First-principles data

the first intermediate in the aqueous cleavage of the Nb-O bond of NbO(OH)2-ONbO(OH)2 (a cluster model of Nb2O5) by H2O2 (keeping its O-O bond) (3 further explicit waters, etchant at 1 mol/L, a path on which the metal first binds the new group; at this point: with the bond whole and a new group other than water on the metal) was studied in B3LYP-D4/C-PCM, where its internuclear distance of the scissile Nb–O bond to the leaving group equals 2.142 Å.